Calculated properties

- AlIr2Sr2 (space group C2/c): DFT-r2SCAN avg. Bader vol. (Sr) 19.0 Å^3, avg. Bader vol. (Ir) 33.3 Å^3, avg. Bader vol. (Al) 10.7 Å^3
- Ba3AcInS6 (space group R-3c): r2SCAN+rVV10 avg. Bader vol. (Ba) 26.6 Å^3, avg. Bader vol. (In) 14.9 Å^3, avg. Bader vol. (Ac) 25.7 Å^3, avg. Bader vol. (S) 31.1 Å^3
- GaNi3 (space group Pm-3m): DFT-r2SCAN avg. Bader vol. (Ni) 11.1 Å^3, avg. Bader vol. (Ga) 10.9 Å^3
- Rh3Ca2Si5 (space group C2/c): DFT-r2SCAN avg. Bader vol. (Ca) 12.4 Å^3, avg. Bader vol. (Rh) 20.5 Å^3, avg. Bader vol. (Si) 15.6 Å^3
- CdRbPO4 (space group P21/m): DFT-r2SCAN avg. Bader vol. (Rb) 26.3 Å^3, avg. Bader vol. (Cd) 14.7 Å^3, avg. Bader vol. (P) 2.8 Å^3, avg. Bader vol. (O) 16.1 Å^3
- Ni4CaAs3 (space group P4/mmm): DFT-r2SCAN avg. Bader vol. (Ca) 12.9 Å^3, avg. Bader vol. (Ni) 12.7 Å^3, avg. Bader vol. (As) 19.1 Å^3
- V2AgBr6 (space group P-31m): r2SCAN+U+rVV10 avg. Bader vol. (Ag) 20.0 Å^3, avg. Bader vol. (V) 11.1 Å^3, avg. Bader vol. (Br) 31.6 Å^3
- Ni6SbSe2 (space group I4mm): DFT-r2SCAN avg. Bader vol. (Ni) 11.3 Å^3, avg. Bader vol. (Sb) 16.3 Å^3, avg. Bader vol. (Se) 20.6 Å^3